monoclinic zirconium oxide, point defect Tc(Zr), charge -1, spin 1, about C1 symmetry, nucleus: Zr with 7 O at 2.05 to 2.27 Å, 3.18 Å from the atom with the most spin / r2SCAN on HSE06 geometries (remark: not checked against measurements) / quadrupole coupling eQVzz/h of ⁹¹Zr: -19.2 MHz
ordered Hf0.5Zr0.5O2 [Pc], Sr(Hf)–C(O) pair, polar orthorhombic phase, Hf and Zr in alternate (001) planes, charge +1, spin 1/2, on the O site with 2 Hf and 2 Zr at a mean 2.19 Å, about C1 symmetry, nucleus: Zr with 7 O at 2.01 to 2.31 Å, 3.26 Å from the atom with the most spin / PBEsol on HSE06 geometries (remark: this charge is never the stable one) / quadrupole coupling eQVzz/h of ⁹¹Zr: -41.8 MHz / net spin on the atom (in its Voronoi cell): 0.015 electrons